TaMo2 (I4/mmm) by r2SCAN -> ρ_calc 12.65 g/cm^3, energy above the lowest-energy combination of other phases -9 meV per atom, cohesive energy E_c 6.56 eV/atom, DOS(E_F) 0.37 per eV per atom
SrNb2O4 (Pbcm) by r2SCAN -> atomic volume 13.4 A^3/atom